At the r2SCAN level, an O atom (neighbours Ga at 1.86 Å (which has 3 O), Ga at 1.88 Å (5 O), Ga at 1.91 Å (4 O); 2.6 Å from the defect) at an O vacancy holding one H (charge 0; as H on metal; the missing O was bonded to 3 Ga; nearest metals Ga at 1.9 Å, Ga at 2.0 Å, Ga at 3.0 Å, Ga at 3.0 Å and Ga at 3.0 Å) in glassy Ga2O3 (remark: not checked against measurements; a learned potential made the glass; this form is never the stable one in HSE06) shows an isotropic hyperfine interaction constant of the ¹⁷O nucleus of -100 MHz, a principal ¹⁷O hyperfine coupling constant of smallest magnitude of -89.0 MHz, a ¹⁷O hyperfine coupling A_yy (intermediate-magnitude principal value) of -89.0 MHz and a ¹⁷O HFC tensor principal value of greatest magnitude of -123 MHz. According to r2SCAN, wurtzite AlN with compensating vacancies on 4.17% of the cation sites and compensating vacancies on 4.17% of the N sites (stress-free, Al46N46 cell) has an a lattice parameter of 3.127 Å and a c of 4.988 Å. According to r2SCAN+rVV10, β-Si3N4(0001) with 6.0 NH2 and 6.0 NH per nm², after adsorbing 4.0 HCl per nm² (1.50 nm² cell) has a mean net atomic charge (Bader) before modification, surface Si that gains 1 added Cl neighbors of 3.22 e, a mean net atomic charge (Bader) after modification, surface Si with 1 added Cl neighbors of 3.18 e, a d_bb(Si–N), mean over intact back bonds, before modification, surface Si bonded to 1 added Cl of 1.723 Å and a post-modification average Si–N back-bond distance (unbroken bonds) at surface Si sites with 1 added Cl of 1.708 Å. At the rev-vdW-DF2 level, the reaction CF* → C* + F* on Mo(110) (remark: not checked against measurements) shows a Δ_rE for separately adsorbed species of -1.49 eV.